Relaxed structures from a DFT study of Ru(C2H5)Cp(CO)2 adsorbed on Ru(10-15) precovered with 1.8 (Cp) per nm²

They can include metastable forms and reference structures, such as a clean host or a free molecule. Learned potentials proposed many of the starting structures, and made any amorphous part.

A slab (C24H25O2Ru101), relaxed in rev-vdW-DF2 with the first 50 atoms held:
152
Lattice="14.2115 0 0 -6.4626 11.9131 0 0 0 25" pbc="T T F"
Ru 7.378 0.919 6
Ru 6.086 3.301 6
Ru 4.793 5.684 6
Ru 3.501 8.067 6
Ru 2.208 10.449 6
Ru 0.273 0.148 6.134
Ru -1.02 2.53 6.134
Ru -2.312 4.913 6.134
Ru -3.605 7.296 6.134
Ru -4.897 9.678 6.134
Ru 4.793 1.058 6.803
Ru 3.501 3.441 6.803
Ru 2.208 5.824 6.803
Ru 0.916 8.206 6.803
Ru -0.377 10.589 6.803
Ru 11.899 0.287 6.937
Ru 10.607 2.67 6.937
Ru 9.314 5.053 6.937
Ru 8.022 7.435 6.937
Ru 6.729 9.818 6.937
Ru 2.208 1.198 7.607
Ru 0.916 3.581 7.607
Ru -0.377 5.963 7.607
Ru -1.669 8.346 7.607
Ru -2.962 10.729 7.607
Ru 9.314 0.427 7.741
Ru 8.022 2.81 7.741
Ru 6.729 5.192 7.741
Ru 5.437 7.575 7.741
Ru 4.144 9.957 7.741
Ru -0.377 1.338 8.411
Ru -1.669 3.72 8.411
Ru -2.962 6.103 8.411
Ru -4.254 8.485 8.411
Ru -5.547 10.868 8.411
Ru 6.729 0.567 8.544
Ru 5.437 2.949 8.544
Ru 4.144 5.332 8.544
Ru 2.852 7.714 8.544
Ru 1.559 10.097 8.544
Ru 11.25 1.477 9.214
Ru 9.957 3.86 9.214
Ru 8.665 6.242 9.214
Ru 7.372 8.625 9.214
Ru 6.08 11.008 9.214
Ru 4.144 0.706 9.348
Ru 2.852 3.089 9.348
Ru 1.559 5.471 9.348
Ru 0.267 7.854 9.348
Ru -1.026 10.237 9.348
Ru 8.666 1.619 10.008
Ru 7.381 4.004 10.023
Ru 6.085 6.387 10.004
Ru 4.792 8.768 10.023
Ru 3.505 11.148 10.009
Ru 1.572 0.854 10.131
Ru 0.269 3.231 10.126
Ru -1.024 5.617 10.134
Ru -2.311 7.995 10.127
Ru -3.602 10.382 10.123
Ru 6.067 1.75 10.812
Ru 4.794 4.143 10.785
Ru 3.499 6.524 10.775
Ru 2.203 8.908 10.78
Ru 0.908 11.298 10.774
Ru 13.188 0.973 10.914
Ru 11.87 3.377 10.903
Ru 9.309 8.133 10.934
Ru 10.592 5.75 10.971
Ru 8.01 10.513 10.953
Ru 3.479 1.887 11.626
Ru 2.174 4.264 11.635
Ru 0.867 6.631 11.613
Ru -0.407 9.029 11.642
Ru -1.696 11.424 11.636
Ru 10.591 1.103 11.725
Ru 9.29 3.498 11.716
Ru 8.001 5.884 11.719
Ru 6.709 8.268 11.701
Ru 5.433 10.658 11.706
Ru 0.889 2.014 12.324
Ru -0.4 4.402 12.336
Ru -1.691 6.805 12.336
Ru -2.966 9.18 12.322
Ru -4.304 11.562 12.326
Ru 8.013 1.232 12.455
Ru 6.705 3.652 12.462
Ru 5.414 5.979 12.457
Ru 4.131 8.417 12.549
Ru 2.784 10.806 12.451
Ru 12.546 2.177 13.121
Ru 8.721 9.338 13.132
Ru 7.424 11.76 13.12
Ru 4.148 3.861 13.232
Ru 11.313 4.529 13.155
Ru 2.856 6.17 13.236
Ru 10.025 7 13.178
Ru 1.549 8.578 13.242
Ru 0.321 10.938 13.198
Ru 5.496 1.423 13.434
C 4.61 7.872 14.737
C 3.983 9.154 14.718
C 10.519 3.708 14.818
H 0.877 4.653 14.8
H 5.683 7.726 14.839
H 4.524 10.095 14.815
C 13.076 1.522 14.898
H 2.972 0.983 15.013
C 3.614 6.855 15.113
C 2.564 8.989 15.092
C 4.022 1.231 15.155
C 4.57 2.573 15.156
O 9.398 3.668 15.238
H -1.23 6.274 15.245
H 7.578 6.668 15.162
C 8.403 7.378 15.151
C -3.666 8.212 15.178
C 8.28 8.819 15.193
C -4.591 9.352 15.166
O 13.633 0.497 15.296
H 9.692 1.251 15.317
H 3.968 3.496 15.346
C 9.777 7.006 15.319
C 2.342 7.561 15.261
C 5.086 0.314 15.391
C 5.995 2.449 15.399
H -2.6 8.302 15.384
C 6.304 1.065 15.538
H 6.703 3.268 15.506
Ru 12.405 3.307 15.537
H 7.384 9.356 15.507
H -4.307 10.355 15.483
H -1.481 11.147 15.486
H 11.024 0.125 15.617
C 0.169 4.569 15.628
H 3.884 6.001 15.74
H 10.12 6.045 15.691
H 2.032 9.75 15.668
H 7.289 0.663 15.767
H 1.492 7.142 15.798
C -0.955 5.419 15.861
C 10.373 0.872 16.093
C 0.196 3.585 16.661
H 9.763 0.34 16.849
C 11.184 1.972 16.763
H 0.919 2.777 16.758
C -1.626 4.963 17.047
H 10.525 2.652 17.322
H 11.897 1.512 17.464
C -0.901 3.832 17.536
H -2.494 5.42 17.516
H -1.149 3.256 18.424

A slab (C24H25O2Ru101), relaxed in rev-vdW-DF2 with the first 50 atoms held:
152
Lattice="14.2115 0 0 -6.4626 11.9131 0 0 0 25" pbc="T T F"
Ru 7.378 0.919 6
Ru 6.086 3.301 6
Ru 4.793 5.684 6
Ru 3.501 8.067 6
Ru 2.208 10.449 6
Ru 0.273 0.148 6.134
Ru -1.02 2.53 6.134
Ru -2.312 4.913 6.134
Ru -3.605 7.296 6.134
Ru -4.897 9.678 6.134
Ru 4.793 1.058 6.803
Ru 3.501 3.441 6.803
Ru 2.208 5.824 6.803
Ru 0.916 8.206 6.803
Ru -0.377 10.589 6.803
Ru 11.899 0.287 6.937
Ru 10.607 2.67 6.937
Ru 9.314 5.053 6.937
Ru 8.022 7.435 6.937
Ru 6.729 9.818 6.937
Ru 2.208 1.198 7.607
Ru 0.916 3.581 7.607
Ru -0.377 5.963 7.607
Ru -1.669 8.346 7.607
Ru -2.962 10.729 7.607
Ru 9.314 0.427 7.741
Ru 8.022 2.81 7.741
Ru 6.729 5.192 7.741
Ru 5.437 7.575 7.741
Ru 4.144 9.957 7.741
Ru -0.377 1.338 8.411
Ru -1.669 3.72 8.411
Ru -2.962 6.103 8.411
Ru -4.254 8.485 8.411
Ru -5.547 10.868 8.411
Ru 6.729 0.567 8.544
Ru 5.437 2.949 8.544
Ru 4.144 5.332 8.544
Ru 2.852 7.714 8.544
Ru 1.559 10.097 8.544
Ru 11.25 1.477 9.214
Ru 9.957 3.86 9.214
Ru 8.665 6.242 9.214
Ru 7.372 8.625 9.214
Ru 6.08 11.008 9.214
Ru 4.144 0.706 9.348
Ru 2.852 3.089 9.348
Ru 1.559 5.471 9.348
Ru 0.267 7.854 9.348
Ru -1.026 10.237 9.348
Ru 8.668 1.623 10.018
Ru 7.375 3.995 9.998
Ru 6.088 6.398 10.002
Ru 4.792 8.768 10.024
Ru 3.489 11.147 10.007
Ru 1.562 0.843 10.118
Ru 0.279 3.228 10.132
Ru -1.016 5.619 10.122
Ru -2.319 7.995 10.123
Ru -3.61 10.382 10.136
Ru 6.07 1.755 10.783
Ru 4.788 4.144 10.791
Ru 3.495 6.533 10.775
Ru 2.218 8.915 10.795
Ru 0.915 11.289 10.78
Ru 13.166 0.981 10.908
Ru 11.88 3.356 10.921
Ru 10.599 5.749 10.914
Ru 9.282 8.126 10.935
Ru 7.997 10.502 10.936
Ru 3.469 1.88 11.626
Ru 2.176 4.238 11.643
Ru 0.885 6.654 11.628
Ru -0.419 9.032 11.624
Ru -1.734 11.408 11.616
Ru 10.59 1.109 11.722
Ru 9.285 3.511 11.722
Ru 8.005 5.85 11.71
Ru 5.395 10.671 11.726
Ru 6.661 8.239 11.82
Ru -0.402 4.413 12.302
Ru -3.045 9.193 12.328
Ru -4.291 11.513 12.331
Ru 0.872 2.017 12.419
Ru 6.697 3.633 12.437
Ru -1.72 6.825 12.386
Ru 8.016 1.259 12.549
Ru 5.422 6.006 12.469
Ru 2.822 10.772 12.458
Ru 4.135 8.408 12.595
Ru 12.543 2.187 13.119
Ru 11.303 4.593 13.11
Ru 9.975 6.932 13.116
Ru 8.658 9.322 13.112
Ru 7.334 11.697 13.098
Ru 2.903 6.154 13.239
Ru 1.482 8.577 13.229
Ru 0.263 10.921 13.222
Ru 5.435 1.397 13.261
Ru 4.167 3.821 13.264
C 6.32 8.027 13.862
O 7.308 8.533 14.496
C -1.818 7.02 14.621
C 3.027 7.73 14.586
C 8.604 0.672 14.702
H 2.408 0.999 14.745
C 1.339 1.212 14.69
C 7.884 1.904 14.742
C 0.783 2.524 14.652
H 9.69 0.609 14.784
H 1.376 3.435 14.75
H 8.366 2.875 14.866
H 6.999 4.842 14.864
C -1.758 5.573 14.853
H -0.962 7.661 14.855
H 5.582 10.447 14.861
C -0.652 2.426 14.998
H 4.583 3.427 14.968
H -0.811 5.07 15.043
Ru 4.864 7.04 14.969
C -3.196 7.428 14.98
H 3.826 10.263 14.972
C 0.29 0.255 15.05
C 6.488 1.625 15.127
C 1.225 11.488 15.067
C 13.272 1.018 15.181
C 4.767 4.61 15.192
C 11.155 5.095 15.249
O 2.173 8.388 15.25
C 6.378 0.174 15.256
C 10.262 6.25 15.289
H -3.445 8.432 15.329
C 6.114 5.114 15.44
H -1.157 3.186 15.596
C 4.762 10.196 15.551
H 1.562 10.597 15.598
H -5.971 11.24 15.592
H 12.386 0.649 15.69
H 5.961 2.288 15.815
H 10.957 4.161 15.78
H 9.282 6.24 15.769
H -0.895 11.6 15.798
C 3.938 5.254 16.196
C 4.935 8.843 16.191
H 2.867 5.101 16.309
H 4.716 10.977 16.334
C 6.096 6.017 16.535
H 5.916 8.779 16.687
H 4.139 8.69 16.933
C 4.737 6.098 17.003
H 6.955 6.526 16.965
H 4.387 6.683 17.849

A slab (C24H25O2Ru101), relaxed in rev-vdW-DF2 with the first 50 atoms held:
152
Lattice="14.2115 0 0 -6.4626 11.9131 0 0 0 25" pbc="T T F"
Ru 7.378 0.919 6
Ru 6.086 3.301 6
Ru 4.793 5.684 6
Ru 3.501 8.067 6
Ru 2.208 10.449 6
Ru 0.273 0.148 6.134
Ru -1.02 2.53 6.134
Ru -2.312 4.913 6.134
Ru -3.605 7.296 6.134
Ru -4.897 9.678 6.134
Ru 4.793 1.058 6.803
Ru 3.501 3.441 6.803
Ru 2.208 5.824 6.803
Ru 0.916 8.206 6.803
Ru -0.377 10.589 6.803
Ru 11.899 0.287 6.937
Ru 10.607 2.67 6.937
Ru 9.314 5.053 6.937
Ru 8.022 7.435 6.937
Ru 6.729 9.818 6.937
Ru 2.208 1.198 7.607
Ru 0.916 3.581 7.607
Ru -0.377 5.963 7.607
Ru -1.669 8.346 7.607
Ru -2.962 10.729 7.607
Ru 9.314 0.427 7.741
Ru 8.022 2.81 7.741
Ru 6.729 5.192 7.741
Ru 5.437 7.575 7.741
Ru 4.144 9.957 7.741
Ru -0.377 1.338 8.411
Ru -1.669 3.72 8.411
Ru -2.962 6.103 8.411
Ru -4.254 8.485 8.411
Ru -5.547 10.868 8.411
Ru 6.729 0.567 8.544
Ru 5.437 2.949 8.544
Ru 4.144 5.332 8.544
Ru 2.852 7.714 8.544
Ru 1.559 10.097 8.544
Ru 11.25 1.477 9.214
Ru 9.957 3.86 9.214
Ru 8.665 6.242 9.214
Ru 7.372 8.625 9.214
Ru 6.08 11.008 9.214
Ru 4.144 0.706 9.348
Ru 2.852 3.089 9.348
Ru 1.559 5.471 9.348
Ru 0.267 7.854 9.348
Ru -1.026 10.237 9.348
Ru 8.668 1.614 10.012
Ru 7.371 3.998 10.003
Ru 6.091 6.388 10.005
Ru 4.788 8.759 9.99
Ru 3.504 11.152 10.023
Ru 1.56 0.831 10.127
Ru 0.279 3.23 10.124
Ru -1.014 5.616 10.119
Ru -2.315 8.001 10.116
Ru -3.609 10.397 10.144
Ru 6.074 1.756 10.805
Ru 4.796 4.137 10.776
Ru 3.497 6.525 10.785
Ru 2.211 8.908 10.787
Ru 0.909 11.287 10.784
Ru 13.179 0.987 10.914
Ru 11.879 3.356 10.92
Ru 10.587 5.753 10.918
Ru 9.3 8.13 10.94
Ru 8.005 10.471 10.893
Ru 3.484 1.881 11.629
Ru 2.159 4.282 11.62
Ru -0.43 9.003 11.611
Ru -1.691 11.423 11.639
Ru 10.588 1.128 11.716
Ru 9.273 3.49 11.73
Ru 8.014 5.886 11.697
Ru 0.899 6.649 11.654
Ru 6.723 8.293 11.723
Ru 5.412 10.637 11.738
Ru 0.883 2.056 12.31
Ru -0.414 4.365 12.314
Ru -3.002 9.196 12.324
Ru -1.681 6.761 12.364
Ru 4.126 8.383 12.441
Ru 7.968 1.264 12.459
Ru 6.681 3.6 12.523
Ru 5.422 6.022 12.516
Ru -4.271 11.576 12.546
Ru 2.844 10.803 12.56
Ru 12.567 2.194 13.099
Ru 11.264 4.556 13.098
Ru 10.054 6.959 13.132
Ru 8.7 9.338 13.138
Ru 7.301 11.743 13.095
Ru 2.858 6.178 13.218
Ru 1.582 8.549 13.241
Ru 0.262 10.917 13.229
Ru 5.416 1.377 13.275
Ru 4.132 3.809 13.256
C 2.914 0.188 14.282
C 6.693 5.56 14.449
H 7.636 6.108 14.424
C -1.53 6.57 14.569
O 3.98 0.616 14.739
C 6.625 4.115 14.675
C 5.418 6.158 14.733
C 3.337 10.309 14.742
C 2.629 11.549 14.743
C 13.718 0.852 14.766
H 2.588 2.793 14.77
H -0.569 7.041 14.802
H 4.421 10.239 14.843
H 9.575 0.608 14.851
C -1.753 5.145 14.891
C -2.803 7.249 14.883
H 0.853 3.1 14.957
H 8.784 8.316 15.023
H 7.486 3.589 15.103
C 5.244 3.837 15.14
C 4.498 5.077 15.137
H 5.301 7.193 15.059
C 2.405 9.224 15.108
C 1.223 11.289 15.104
H -0.947 4.457 15.154
H -2.821 8.3 15.152
Ru -5.344 11.611 15.244
O 12.997 1.716 15.281
C 11.093 4.96 15.28
C 10.437 6.264 15.279
C 1.093 9.845 15.257
C 1.766 2.833 15.513
C 8.718 9.273 15.589
H 6.517 9.701 15.585
H 7.094 0.088 15.686
H 2.724 8.369 15.71
H 4.993 2.991 15.785
H 10.702 4.08 15.793
H 3.624 5.249 15.772
H 0.265 9.374 15.789
H 9.534 6.458 15.861
C 7.498 9.912 16.002
H 1.986 3.677 16.194
C 1.644 1.537 16.282
H -3.384 9.588 16.372
C -4.439 9.838 16.406
H 2.604 1.311 16.772
C 7.791 10.845 17.041
H 0.867 1.641 17.056
C -5.012 10.769 17.302
H 7.073 11.471 17.564
H -4.471 11.345 18.048

A slab (C24H25O2Ru101), relaxed in rev-vdW-DF2 with the first 50 atoms held:
152
Lattice="14.2115 0 0 -6.4626 11.9131 0 0 0 25" pbc="T T F"
Ru 7.378 0.919 6
Ru 6.086 3.301 6
Ru 4.793 5.684 6
Ru 3.501 8.067 6
Ru 2.208 10.449 6
Ru 0.273 0.148 6.134
Ru -1.02 2.53 6.134
Ru -2.312 4.913 6.134
Ru -3.605 7.296 6.134
Ru -4.897 9.678 6.134
Ru 4.793 1.058 6.803
Ru 3.501 3.441 6.803
Ru 2.208 5.824 6.803
Ru 0.916 8.206 6.803
Ru -0.377 10.589 6.803
Ru 11.899 0.287 6.937
Ru 10.607 2.67 6.937
Ru 9.314 5.053 6.937
Ru 8.022 7.435 6.937
Ru 6.729 9.818 6.937
Ru 2.208 1.198 7.607
Ru 0.916 3.581 7.607
Ru -0.377 5.963 7.607
Ru -1.669 8.346 7.607
Ru -2.962 10.729 7.607
Ru 9.314 0.427 7.741
Ru 8.022 2.81 7.741
Ru 6.729 5.192 7.741
Ru 5.437 7.575 7.741
Ru 4.144 9.957 7.741
Ru -0.377 1.338 8.411
Ru -1.669 3.72 8.411
Ru -2.962 6.103 8.411
Ru -4.254 8.485 8.411
Ru -5.547 10.868 8.411
Ru 6.729 0.567 8.544
Ru 5.437 2.949 8.544
Ru 4.144 5.332 8.544
Ru 2.852 7.714 8.544
Ru 1.559 10.097 8.544
Ru 11.25 1.477 9.214
Ru 9.957 3.86 9.214
Ru 8.665 6.242 9.214
Ru 7.372 8.625 9.214
Ru 6.08 11.008 9.214
Ru 4.144 0.706 9.348
Ru 2.852 3.089 9.348
Ru 1.559 5.471 9.348
Ru 0.267 7.854 9.348
Ru -1.026 10.237 9.348
Ru 8.665 1.619 10.006
Ru 7.38 4 10.019
Ru 6.087 6.389 10.002
Ru 4.792 8.769 10.021
Ru 3.505 11.148 10.008
Ru 1.572 0.862 10.131
Ru 0.267 3.229 10.125
Ru -1.017 5.613 10.134
Ru -2.315 7.997 10.125
Ru -3.599 10.376 10.124
Ru 6.064 1.747 10.817
Ru 4.795 4.144 10.782
Ru 3.498 6.524 10.776
Ru 2.199 8.907 10.783
Ru 0.907 11.297 10.773
Ru 13.191 0.975 10.91
Ru 11.871 3.376 10.894
Ru 10.594 5.736 10.937
Ru 9.311 8.131 10.919
Ru 8.006 10.518 10.936
Ru 3.48 1.89 11.629
Ru 2.169 4.267 11.638
Ru 0.865 6.636 11.616
Ru -1.698 11.424 11.64
Ru 10.592 1.108 11.726
Ru 9.293 3.499 11.725
Ru 7.984 5.884 11.723
Ru 6.713 8.258 11.717
Ru -0.414 9.032 11.654
Ru 5.43 10.66 11.706
Ru 0.888 2.011 12.325
Ru -0.398 4.409 12.337
Ru -1.692 6.773 12.325
Ru -4.315 11.584 12.319
Ru -2.996 9.16 12.404
Ru 8.02 1.236 12.454
Ru 6.712 3.653 12.46
Ru 5.416 5.985 12.452
Ru 4.138 8.418 12.546
Ru 2.787 10.808 12.45
Ru 12.557 2.188 13.114
Ru 9.967 6.956 13.119
Ru 8.691 9.347 13.112
Ru 7.406 11.757 13.111
Ru 4.15 3.877 13.234
Ru 11.308 4.542 13.166
Ru 2.855 6.175 13.239
Ru 1.557 8.589 13.248
Ru 0.327 10.948 13.197
Ru 5.503 1.421 13.441
C 4.643 7.87 14.732
C -3.086 9.11 14.651
C 4.03 9.158 14.712
H 5.718 7.708 14.826
H 4.584 10.092 14.811
C 13.025 1.504 14.884
C 10.54 4.021 14.938
H -2.104 9.527 14.899
C -4.336 9.845 14.938
H 1.157 4.025 15.041
C -3.377 7.695 14.982
H 2.981 1.188 15.099
C 4.65 2.705 15.136
H -0.55 6.091 15.083
C 3.634 6.864 15.109
C 2.608 9.009 15.085
C 4.044 1.389 15.207
H 9.517 1.598 15.233
H -4.369 10.905 15.193
H 10.755 0.342 15.319
O 13.537 0.464 15.301
C 6.075 2.523 15.349
H 4.099 3.661 15.34
H -2.61 7.001 15.319
C 2.371 7.584 15.26
C 9.44 7.575 15.284
C 8.848 8.905 15.282
H 6.818 3.318 15.417
C 5.068 0.438 15.464
C 6.322 1.133 15.545
Ru -1.771 3.331 15.518
O 9.495 4.147 15.501
H -1.545 11.287 15.626
H 3.896 6.012 15.741
H 8.962 6.692 15.712
H 2.085 9.776 15.66
H 7.289 0.694 15.775
C 0.37 4.179 15.781
C -0.547 5.268 15.798
H 1.524 7.179 15.814
H 7.901 9.157 15.762
C 10.197 1.074 15.923
H 9.578 0.504 16.644
C 11.117 2.026 16.67
C 0.044 3.313 16.878
C -1.435 5.088 16.917
H 0.55 2.386 17.135
H -2.241 5.754 17.216
H 11.795 1.453 17.321
H 10.527 2.717 17.289
C -1.05 3.894 17.588
H -1.53 3.479 18.47

A slab (C24H25O2Ru101), relaxed in rev-vdW-DF2 with the first 50 atoms held:
152
Lattice="14.2115 0 0 -6.4626 11.9131 0 0 0 25" pbc="T T F"
Ru 7.378 0.919 6
Ru 6.086 3.301 6
Ru 4.793 5.684 6
Ru 3.501 8.067 6
Ru 2.208 10.449 6
Ru 0.273 0.148 6.134
Ru -1.02 2.53 6.134
Ru -2.312 4.913 6.134
Ru -3.605 7.296 6.134
Ru -4.897 9.678 6.134
Ru 4.793 1.058 6.803
Ru 3.501 3.441 6.803
Ru 2.208 5.824 6.803
Ru 0.916 8.206 6.803
Ru -0.377 10.589 6.803
Ru 11.899 0.287 6.937
Ru 10.607 2.67 6.937
Ru 9.314 5.053 6.937
Ru 8.022 7.435 6.937
Ru 6.729 9.818 6.937
Ru 2.208 1.198 7.607
Ru 0.916 3.581 7.607
Ru -0.377 5.963 7.607
Ru -1.669 8.346 7.607
Ru -2.962 10.729 7.607
Ru 9.314 0.427 7.741
Ru 8.022 2.81 7.741
Ru 6.729 5.192 7.741
Ru 5.437 7.575 7.741
Ru 4.144 9.957 7.741
Ru -0.377 1.338 8.411
Ru -1.669 3.72 8.411
Ru -2.962 6.103 8.411
Ru -4.254 8.485 8.411
Ru -5.547 10.868 8.411
Ru 6.729 0.567 8.544
Ru 5.437 2.949 8.544
Ru 4.144 5.332 8.544
Ru 2.852 7.714 8.544
Ru 1.559 10.097 8.544
Ru 11.25 1.477 9.214
Ru 9.957 3.86 9.214
Ru 8.665 6.242 9.214
Ru 7.372 8.625 9.214
Ru 6.08 11.008 9.214
Ru 4.144 0.706 9.348
Ru 2.852 3.089 9.348
Ru 1.559 5.471 9.348
Ru 0.267 7.854 9.348
Ru -1.026 10.237 9.348
Ru 8.664 1.621 9.995
Ru 7.38 3.999 10.022
Ru 6.088 6.385 10.006
Ru 4.791 8.772 10.019
Ru 3.505 11.15 10.011
Ru 1.566 0.856 10.129
Ru 0.271 3.235 10.133
Ru -1.011 5.611 10.14
Ru -2.311 7.999 10.119
Ru -3.603 10.377 10.12
Ru 6.085 1.754 10.774
Ru 4.786 4.144 10.79
Ru 3.5 6.524 10.77
Ru 2.207 8.909 10.782
Ru 0.912 11.294 10.784
Ru 13.185 0.976 10.908
Ru 11.868 3.378 10.883
Ru 10.594 5.739 10.943
Ru 9.307 8.12 10.924
Ru 8 10.514 10.934
Ru 3.44 1.875 11.611
Ru 2.175 4.266 11.65
Ru 0.876 6.644 11.627
Ru -1.701 11.414 11.642
Ru 10.581 1.116 11.732
Ru 9.316 3.509 11.714
Ru 7.992 5.89 11.715
Ru 6.709 8.256 11.721
Ru -0.409 9.033 11.656
Ru 5.424 10.657 11.713
Ru 0.89 2.009 12.322
Ru -1.684 6.789 12.322
Ru -4.321 11.576 12.325
Ru -0.415 4.402 12.354
Ru 5.404 6.022 12.447
Ru -2.999 9.169 12.388
Ru 8.007 1.231 12.451
Ru 4.121 8.417 12.536
Ru 2.795 10.809 12.455
Ru 6.715 3.644 12.553
Ru 12.524 2.169 13.111
Ru 9.995 6.974 13.138
Ru 8.678 9.345 13.107
Ru 7.395 11.751 13.107
Ru 5.43 1.386 13.228
Ru 4.141 3.784 13.247
Ru 11.321 4.575 13.185
Ru 2.812 6.193 13.231
Ru 0.295 10.973 13.207
Ru 1.552 8.622 13.277
C -3.043 9.238 14.622
C 7.229 2.996 14.736
C 6.593 4.273 14.739
C 4.202 9.037 14.683
H 8.304 2.872 14.847
C 4.459 7.628 14.797
H 4.976 9.8 14.775
C 13.182 1.573 14.856
H 1.41 4.041 14.886
H 7.142 5.205 14.874
H -0.248 6.16 14.937
H 5.463 7.208 14.901
H -2.07 9.683 14.862
C -4.288 9.98 14.893
C 10.752 4.265 15.036
C -3.34 7.827 14.968
C 6.246 1.969 15.111
C 5.175 4.088 15.104
C 2.792 9.259 15.057
H -4.313 11.053 15.097
H 9.875 1.655 15.177
C 3.236 6.943 15.205
O 13.708 0.539 15.277
C 4.97 2.653 15.26
H -2.577 7.133 15.316
C 9.478 7.725 15.291
C 2.21 7.98 15.341
C 8.895 9.059 15.281
Ru -1.507 3.434 15.443
H 10.997 0.347 15.533
H 2.436 10.207 15.461
C 0.641 4.228 15.639
H 6.527 1.089 15.696
H 4.654 4.812 15.729
C -0.245 5.347 15.663
H 4.117 2.223 15.786
O 9.839 4.474 15.777
H 9.01 6.858 15.76
H 7.962 9.329 15.776
H 3.233 6.062 15.852
H 1.292 7.83 15.912
C 10.455 1.19 15.988
H 9.737 0.77 16.718
C 11.392 2.168 16.679
C 0.321 3.391 16.76
C -1.102 5.21 16.811
H 0.806 2.453 17.017
H -1.886 5.898 17.118
H 12.081 1.618 17.339
H 10.823 2.893 17.276
C -0.733 4.018 17.491
H -1.2 3.632 18.393
